DFT results

[DFT-r2SCAN] amorphous phase of InGaZnO4 (3 K/ps quench), O atom (bonded to 1 In, 1 Ga and 1 Zn; 3.93 Å from the defect) at an O vacancy (charge 0; the missing O was bonded to 2 In and 1 Zn; nearest metals In at 1.8 Å, In at 1.9 Å, Zn at 2.0 Å, Ga at 3.0 Å and Zn at 3.4 Å) (remark: not checked against measurements; a learned potential made the glass; with the core hole its sign may differ): O 1s BE shift (initial state only) vs. mean O BE of the defect-free film = -0.51 eV, O 1s binding energy shift without final-state effects, relative to the same atom in the absence of the defect = -0.18 eV